Task: estimate the DFT-PBEsol result for rutile-phase TiO$_{2}$ containing 2 Y in place of Ti and 1 vacant O site per 8 formula units (most stable configuration found, (101)-oriented film pseudomorphic on IrO$_{2}$, P1 symmetry) (remark: not checked against measurements; the rutile cell is partly reconstructed; the film keeps a shear from its dopants' order).
Answer: basal-parameter misfit strain imposed on the film plane (+ tensile, − compressive) -5.80 % and film in-plane strain set through cell parameter c (positive in tension) 1.10 %